1. AlF3, recoiling Al atom, α-AlF3 structure, bonded to 6 F, 176-atom cell at 0 K, kicked along [1 -0.14 -0.86 -0.18], 22° from pointing at a bonded neighbour, on a line that passes 0.5 Å from the F atom 4.1 Å ahead: r2SCAN molecular dynamics (remark: not checked against measurements; from the kinematics of one head-on collision with a free atom) kinematic threshold energy Eth of incident H ions for any lasting lattice damage 387 eV, kinematic threshold energy Eth of incident He ions for any lasting lattice damage 120 eV, kinematic threshold energy Eth of incident B ions for any lasting lattice damage 65.9 eV, kinematic threshold energy Eth of incident F ions for any lasting lattice damage 55.5 eV, kinematic threshold energy Eth of incident Ar ions for any lasting lattice damage 55.9 eV, kinematic threshold energy Eth of incident As ions for any lasting lattice damage 69.1 eV